Calculated properties

DFT-PBEsol gives Ba4AgAuO6 (barium silver gold oxide) (space group No. 63) a me* of 1.07 m₀.